Simulation summary

1. A-lanthanum oxide, Sn-for-La substitution, charge -2, spin 1/2, about C1 symmetry, nucleus: La with 7 O at 2.32 to 2.81 Å, 4.03 Å from the atom with the most spin, mean of 2 alike: HSE06 (remark: this charge is never the stable one; the isotropic part lacks core polarization) isotropic ¹³⁹La hyperfine coupling a 16.5 MHz, axial ¹³⁹La hyperfine coupling b (A∥ = a + 2b) 2.32 MHz